diamond (carbon), complex formed by substitutional magnesium and substitutional silicon (MgC–SiC), charge -1, spin 1/2, about Cs symmetry, nucleus: C with 4 C at 1.52 to 1.55 Å, 4.33 Å from the atom with the most spin by r2SCAN on HSE06 geometries (remark: in a test radical the isotropic part was over 25% off the all-electron value) => isotropic ¹³C hyperfine coupling constant 19.7 MHz, dipolar part of the ¹³C hyperfine interaction, (A∥ − A_iso)/2 1.10 MHz
3C-silicon carbide, copper dopant on a silicon site (CuSi), 3C polytype, charge 0, spin 3/2, about Td symmetry, nucleus: C with 3 Si at 1.86 Å and 1 Cu at 2.01 Å, 2.01 Å from the atom with the most spin, mean of 4 alike by DD-PBE0 on HSE06 geometries => isotropic ¹³C hyperfine coupling constant 17.8 MHz, dipolar part of the ¹³C hyperfine interaction, (A∥ − A_iso)/2 11.1 MHz, spin density integrated over the atom's Voronoi cell 0.391 electrons